SevenNet-l3i5 (machine-learned potential) run on lutetium lanthanum oxide LuLaO2 in R-3m, no. 166, (11-20) slab, 8.4 Å film finished: surface energy γ = 0.97 J m-2
rVV10 run on HfS2Te2Zr in P2/m, no. 10 finished: G_VRH = 18.84 GPa, E_Hill = 47.31 GPa, ν_H = 0.256
GGA-PBEsol run on potassium lead phosphide KPbP in P63mc, no. 186, C-on-P substitution, 25% C (remark: doubtful) finished: net magnetic moment of the simulation cell (spin only) = 0.225 μ_B, maximum spin magnetic moment on a single atom = 0.130 μ_B
GGA-PBEsol run on Ru-Co-Cu compound RuCoCu2 in P4/mmm, no. 123, (110) slab, 3.5 Å film finished: total magnetic moment per atom = 0.76 μB per atom
HSE run on thallium nickel gallium fluoride TlNiGaF6 in P312, no. 149 finished: calculated max. energy gap near E_F = 5.742 eV, calculated electronic gap between occupied and empty levels = 5.742 eV, maximum spin magnetic moment on a single atom = 1.797 μ_B
GGA-PBEsol run on TiWCu, (100) film, about 8 Å thick (on the ordered crystal's own axes), with Ni for the outermost Cu finished: near-Fermi-level density of states (DOS, window half-width ≈ 0.2 eV) = 0.961 states/eV per atom
r2SCAN+SOC run on Pt-Ag-Bi compound PtAgBi2 in P-3m1, no. 164, (10-10) slab, 3.8 Å film (remark: doubtful) finished: WF = 4.31 eV
rVV10 run on triniobium octabromide in P-3m1, no. 164 finished: near-Fermi-level density of states (DOS, window half-width ≈ 0.4 eV) = 0.258 states/eV per atom
r²SCAN run on barium titanium aluminum oxide BaTi2AlO6 in Cm, no. 8, neutral F interstitial, 30-atom cell finished: net magnetic moment of the simulation cell (spin only) = 1.999 μ_B, maximum spin magnetic moment on a single atom = 0.649 μ_B
LDA run on SbTe5 in P2/m, In substituting for Sb, 1 in 4 (remark: doubtful: it includes the strain energy of another functional's geometry) finished: substitution energy = -0.53 eV
GGA-PBEsol run on titanium vanadium carbide Ti2VC in P63/mmc, no. 194 finished: lowest optical-branch frequency at the BZ center (negative for an imaginary mode) = 41.86 cm^-1
GGA-PBEsol run on Co-Al compound Co5Al in P-62m, no. 189, (10-10) slab, 7.4 Å film finished: near-Fermi-level density of states (DOS, window half-width ≈ 0.2 eV) = 1.141 states/eV per atom, spin polarization near the Fermi level = -58.14 %, maximum spin magnetic moment on a single atom = 1.647 μ_B